thermal ALD of MoSi2 on Mo/Si-terminated tetragonal MoSi2(110) from Mo(C6H6)2, then SiHCl3, then H2, doses: 10 Pa for 2 s then 100 Pa for 10 s then 100 Pa for 10 s, with 5 s purges by a mean-field microkinetic model on rev-vdW-DF2 (worse than guessing on published processes) (remark: this model missed its lab check; the model has no sink for the precursor's carbon, so any that stays limits growth; some by-products' volatility is assumed; the precursor may go on decomposing, so the real window may end far lower; the film may be impure) => minimum temperature of the ALD window, scanned from 50 to 400 °C 175 °C
two-step thermal ALD of Rh on Rh(100), with a [RhCl(CO)2]2 dose followed by a H2 dose, doses: 10 Pa for 2 s then 100 Pa for 10 s, with 5 s purges by a mean-field microkinetic model on rev-vdW-DF2 (worse than guessing on published processes) (remark: this model missed its lab check; the model has no sink for the precursor's carbon, so any that stays limits growth) => minimum temperature of the ALD window, scanned from 50 to 400 °C 75 °C